DFT results

Q: What does AM05 give for AuInS3 (space group No. 9) ((001) in-plane biaxial strain of -0.75%)?
A: The calculated direct band gap is 1.432 eV.

Q: What does vdW-DF-cx give for MoSeTe (space group No. 186) ((0001) in-plane biaxial strain of +1.5%)?
A: The calculated direct band gap is 1.112 eV.